compound  case  method  remark  overall reaction energy per atom removed [eV]
Cl-terminated m-HfO₂(1̄11) (9.2 Cl nm⁻²)  reaction Hf* + 4 Cl* + Hdmae(g) → Hf vacancy + HfCl3(dmae)(g) + HCl(g) (dmae = 2-dimethylaminoethoxide) at a top Hf atom (originally bonded to 4 O and 3 Cl), periodic surface cell, 1.31 nm² in area  HSE06-D3(BJ)//r2SCAN+rVV10  r2SCAN+rVV10 missed its lab check on which materials etch; includes the strain of a crowded layer; may include a rearrangement of the surface  1.41
α-Al₂O₃(0001) slab with a fluorinated surface holding 15.3 F per nm²  reaction Al* + 3 F* + 3 SiCl4(g) → Al vacancy + AlCl3(g) + 3 SiFCl3(g) at a top Al atom (originally bonded to 3 O and 3 F), periodic surface cell, 1.37 nm² in area  r2SCAN+rVV10  this method missed its lab check on which materials etch  3.90
(112̄0)-oriented α-AlF₃  reaction Al* + 3 F* + 3 SiCl4(g) → Al vacancy + AlCl3(g) + 3 SiFCl3(g) at a top Al atom (originally bonded to 5 F), periodic surface cell, 1.39 nm² in area  RPBE//r2SCAN+rVV10  r2SCAN+rVV10 missed its lab check on which materials etch  1.47